We ran DFT (PBEsol) on CsInMo2O8 (space group P-3m1) (-2.4% strain applied along the [11-20] axis) (remark: doubtful) and found that its conduction-band effective mass is 2.10 m0.
We ran GAM on Cd2S2SeTeZn2 (space group Fmm2) and found that its strong optical absorption onset E_onset at 10 μm⁻¹ is 2.481 eV, its optical reflectivity at a wavelength of 589 nm is 23.41 %, its real refractive index (589 nm) is 2.841, its k at 589 nm is 0.290, its real refractive index (193 nm) is 1.808 and its k at 193 nm is 1.699.